Calculated properties

* borophosphosilicate glass (BPSG) with 3 B and 2 P atoms per 14 Si atoms (Si28B6P4O75 cell), reaction P-O + H2 → P-H + H-O of one molecule with one P-O bond, at one 1.56 Å bond picked for a low transition state, with the attacked P bonded to 4 O, and the leaving O to 1 P and 1 Si at an angle of 152° to the bond, in the product: r2SCAN+rVV10 (remark: the glass is a bond-switching model; other bonds change too) distance from the attacked P to the leaving O 3.38 Å, distance from the attacked P to the molecule's attacking H 1.39 Å, distance from the molecule's attacking H to the transferred H 3.88 Å, distance from the leaving O to the transferred H 0.97 Å
* H2O/β-Mo2N(001) (mixed Mo/N termination): detailed balance with unit sticking on optB88-vdW//rev-vdW-DF2 (remark: the same calculation in rev-vdW-DF2 missed its lab check on binding energies) log10 of the desorption rate constant in s⁻¹ (200 °C) 7.1, log10 of the desorption rate constant in s⁻¹ (300 °C) 8.4, log10 of the desorption rate constant in s⁻¹ (400 °C) 9.4
* AlMe3 adsorbed on fluorinated hexagonal La2O3(0001), with 15.0 F per nm², non-dissociative adsorption, θ = 0.83 nm⁻²: r2SCAN+rVV10 (remark: not checked against measurements; one of several forms of this termination; counts from the monomer, though the vapour can be largely dimers; the surface is metastable, as it has a lower form) adsorption energy (negative if bound) -1.46 eV
* gas-phase reaction WF6 + SiH3OH → W(OSiH3)F5 + HF, second reactant: a molecular model of a lone silanol, in its smallest model; surface modeled: silica: transition-state theory with Eckart tunneling on PBE0-D3(BJ)//ωB97X-D3(BJ) (remark: not checked against measurements) log10 of the rate constant in cm³ molecule⁻¹ s⁻¹ (100 °C, high-pressure limit) -22.7, log10 of the rate constant in cm³ molecule⁻¹ s⁻¹ (200 °C, high-pressure limit) -21.0, log10 of the rate constant in cm³ molecule⁻¹ s⁻¹ (300 °C, high-pressure limit) -19.8, log10 of the rate constant in cm³ molecule⁻¹ s⁻¹ (400 °C, high-pressure limit) -19.0
* O_i defect in amorphous In-Zn oxide, cation ratio In:Zn = 2:1, site geometry at q = 0: peroxide, O(1)–In 2.07, 2.37 Å, O(2)–Zn 2.02 Å, O(2)–In 2.26, 2.28 Å: DD-PBE0 (remark: a learned potential made the glass; not checked against measurements, and a related check on crystals missed; one site in one model; includes a lasting rearrangement of the glass) transition level below conduction band (0/-2) 1.10 eV, transition level above valence band (0/-2) 1.42 eV
* amorphous SiO2 with 4.1 OH/nm², reaction Mo(CO)6 → Mo(CO)5* + CO at a full inhibitor layer of butanoic acid (bound by nPrCOOH + OH* → C4H7O2* + H2O; 3.4 per nm²), 1.45 nm² supercell: ωB97M-V//r2SCAN+rVV10 (remark: not checked against measurements; one patch of a glass that a learned potential made; the slab has a lower form) transition-state energy (relative to the separated reactants) 0.73 eV, activation barrier (from the adsorbed state) 1.32 eV, shift of the transition-state energy by the inhibitor (inhibited less uninhibited surface, each at its best site) 0.51 eV, reaction energy (from the separated reactants to the adsorbed products) 0.23 eV, reaction energy (from the separated reactants to the separated products) 0.54 eV
* amorphous silicon oxycarbide with 9% C and no H (modelled as Si42C10O64), one HCl molecule, at one cell's bottleneck, in a ring of 9 Si and 9 O atoms, centred 2.43 Å from the nearest atom of the undisturbed glass, closest contact H to O 2.16 Å: rev-vdW-DF2 on r2SCAN+rVV10 geometries (remark: not checked against measurements; the glass is a bond-switching model; for the intact gas, which may also react with the glass; the top is approximate, as no saddle converged) barrier to permeation (highest point of the easiest path through the glass, relative to the free gas) 0.75 eV, barrier to diffusion (highest point of the easiest path through the glass, relative to the lowest site) 1.26 eV
* amorphous InGaZnO4, In atom (bonded to 6 O; 3.80 Å from the defect) at interstitial H (charge -1; as H on metal; nearest metals In at 1.7 Å, Ga at 2.4 Å, In at 2.6 Å, In at 3.1 Å and In at 3.2 Å): r²SCAN (remark: such values missed their lab check, which had only other elements; a learned potential made the glass; usually not the lowest form at this charge) quadrupole coupling C_Q of ¹¹⁵In -115 MHz, field-gradient asymmetry η 0.16
* BAs (F-43m), slip by 1/2[1-10] on (111), in the shuffle set, with 10×10²⁰ free electrons per cm³: r²SCAN slip vector length 3.383 Å
* CSi (F-43m, #216), He interstitial at the (111) intrinsic stacking fault, q = 0: HSE06 on r2SCAN geometries (VASP) (remark: not checked against measurements) segregation energy (on the lowest site in the fault, negative if bound) -0.569 eV
* amorphous In-Ga-Zn oxide (In:Ga:Zn = 3:1:2), O atom (bonded to 2 In, 1 Ga and 1 Zn; 2.54 Å from the defect) at interstitial H (charge -1; as H on metal; nearest metals In at 1.8 Å, Ga at 2.2 Å, Zn at 2.3 Å, In at 3.1 Å and In at 3.3 Å): r²SCAN (remark: not checked against measurements; a learned potential made the glass; usually not the lowest form at this charge; without the cell's charged background, about 0.2 eV higher per unit of positive charge; with the core hole its sign may differ) initial-state O 1s binding-energy shift (relative to its element's mean in the defect-free film) 0.41 eV, initial-state O 1s binding-energy shift (relative to the same atom without the defect) 0.06 eV
* InLa2Rh2 (P4/mbm, #127), r2SCAN-optimized geometry: LAK + Boltzmann transport with a constant mean free path (remark: not checked against measurements) transverse orbital magnetoresistance Δρ/ρ (averaged over three axes, with field times mean free path at 100 T nm) 2.9 %, transverse orbital magnetoresistance Δρ/ρ (averaged over three axes, with field times mean free path at 1000 T nm) 76 %, longitudinal orbital magnetoresistance Δρ/ρ (averaged over three axes, with field times mean free path at 100 T nm) 1.1 %, longitudinal orbital magnetoresistance Δρ/ρ (averaged over three axes, with field times mean free path at 1000 T nm) 19 %
* (110)-oriented silicon in which every top surface atom carries one H atom, etch step (*Si)(*SiH)SiF2 → the surface without it + SiF2(g) (SiF2 leaving; once the site has reacted with 1 HF), 1.25 nm² surface cell: HSE06-D3(BJ)//r2SCAN+rVV10 (remark: r2SCAN+rVV10 missed its lab check on barriers) activation barrier 2.20 eV, reverse barrier (from the adsorbed products) 0.57 eV
* P4mm BaTiO3(001) slab between two SrO-terminated SrRuO3(001) electrodes held at the same potential, 17 cation planes thick, ending in TiO2, cubic perovskite SrRuO3 strained to fit the film, abrupt single-domain model, with Hf in place of all the outermost cations at its top interface, at the bottom electrode: r2SCAN+rVV10 (remark: this method missed its lab check; includes any change in the interface's bonding) change in the electron barrier on polarization switching (pointing away from the electrode minus toward it) 0.80 eV, change in the electron barrier on polarization switching (pointing away from the electrode minus toward it, scaled to a thick film) 1.20 eV, effective screening length 0.154 Å
* gaseous VCl4: PBE0-D3(BJ) V-Cl distance (centre to ligand) 2.124 Å, intrinsic atomic orbital charge on the central V 1.17 e, Bader charge on the central V 1.88 e
* alpha-Al2O3 (R-3c, #167), H–H defect pair (H_i–H_i), charge +1, spin 1/2, about C1 symmetry, nucleus: O with 4 Al at 1.86 to 2.00 Å and 2 H at 1.99 to 2.12 Å, 2.12 Å from the atom with the most spin: HSE06 (remark: this charge is never the stable one) isotropic ¹⁷O hyperfine coupling a -28.1 MHz, axial ¹⁷O hyperfine coupling b (A∥ = a + 2b) -9.38 MHz, quadrupole coupling eQVzz/h of ¹⁷O 2.10 MHz, field-gradient asymmetry η 0.59, net spin on the atom (in its Voronoi cell) 0.051 electrons, net s spin on the atom (in its PAW sphere) 0.003 electrons
* Co2Si2Y (I4/mmm, #139), r2SCAN-optimized geometry: r2SCAN + spin-orbit coupling mean Fermi velocity 5.04 ×10⁵ m/s
* SiH3 adsorbed at the bare (100) face of cubic TaN, distorted, non-dissociative adsorption, θ = 0.65 nm⁻²: rev-vdW-DF2 (remark: the same calculation in r2SCAN+rVV10 missed its lab check; the thin slab distorts; the surface is metastable, as it has a lower form; at best metastable, as a reacted form is lower in r2SCAN+rVV10) adsorption energy (negative if bound) -2.84 eV
* seventh transition state in the aqueous cleavage of the Si-N bond of Si(NH2)2F-NHSiH3 (a cluster model of silicon nitride) by acid hydrolysis with H3O⁺, 6 further explicit waters, etchant at 1 mol/L, associative path; at this point: Si-N breaks: B3LYP-D4/C-PCM Si-N distance (bond to the leaving group) 2.978 Å, magnitude of the imaginary frequency 168 cm-1
* monoclinic HfO2, Au-on-Hf substitution, most favourable atomic arrangement for each defect charge: HSEsol (remark: not checked against measurements) relaxation volume (charge -1, Fermi level at the valence band top) 4.8 Å³, relaxation volume (charge -1, Fermi level at the conduction band bottom) 3.0 Å³, slope of the formation energy with tensile biaxial strain in the (001) plane (charge -1, Fermi level at the valence band top) -136 meV/%, slope of the formation energy with tensile strain under uniaxial stress along [100] (charge -1, Fermi level at the valence band top) -34 meV/%
* near-interface In_Al in an a-Al2O3/a-InGaZn4O7 stack, 0.9 Å into the amorphous Al2O3 from interface 1, at a site bonded to 4 O, Fermi level at the VBM of amorphous InGaZn4O7, against tetragonal In and fcc Al: HSE06 (remark: one site in one model; not converged with the cell's size; a hybrid's energy for a metal is a doubtful reference; not checked against measurements) formation energy (charge +1) 4.05 eV
* vacancy of Zr in free-standing monolayer ZrNCl (β): rev-vdW-DF2 (remark: such values missed their lab check) transition level above valence band (+2/+1) -0.07 eV, transition level below conduction band (+2/+1) 1.98 eV, transition level relative to the vacuum level (+2/+1) -6.95 eV, transition level above valence band (+1/0) 0.29 eV, transition level below conduction band (+1/0) 1.62 eV, transition level relative to the vacuum level (+1/0) -6.59 eV
* O vacancy near the interface of SiO2 on the polar faces of GaN, depth 1.2 Å in a-SiO2 from interface 1 with the Ga face (0001) of GaN, site with 1 Ga and 1 Si neighbours: HSE06 (remark: one site in one model; a metastable level; this method missed its lab check) transition level above valence band of amorphous SiO2 (+1/0) 3.08 eV, transition level below conduction band of amorphous SiO2 (+1/0) 4.39 eV
* phosphorus–indium neutral-atom pair in isolation, lowest potential curve found, separated-atom asymptote set to zero: scalar-relativistic PBE0 (remark: not checked against measurements) interaction energy (0.6 Å apart) 794.7 eV, interaction energy (0.7 Å apart) 486.8 eV, interaction energy (0.8 Å apart) 292.9 eV, interaction energy (0.9 Å apart) 178.2 eV, interaction energy (1 Å apart) 111.4 eV, interaction energy (1.1 Å apart) 71.68 eV